Calculated properties

1. PtGe (space group C2221): DFT (r2SCAN) magnetic moment per atom 0.00 μB/atom
2. P4 Si3 (space group No. 121): LAK magnetic moment per atom 0.00 μB/atom
3. B2 O6 Sr3 (space group No. 167): DFT (r2SCAN) magnetic moment per atom 0.00 μB/atom
4. Mg2RhCuSb2 (space group I-42d): r2SCAN+rVV10 magnetic moment per atom 0.00 μB/atom